formula	case	functional	remark	XPS chemical shift of Al 2p3/2 from the substrate component [eV]
bare α-Al<sub>2</sub>O<sub>3</sub> (1-102) substrate	surface Al atom (bonded to 5 O, and to Cl of the adsorbate; 0.1 Å below the adsorbate-free surface's top heavy atom) beside reacted HCl (split into Cl (on Al) and H (on O)), coverage 0.82 per nm²	PBEsol ΔSCF on r2SCAN+rVV10 geometries	its lab check passed, but had no case like this; other products may be lower	0.08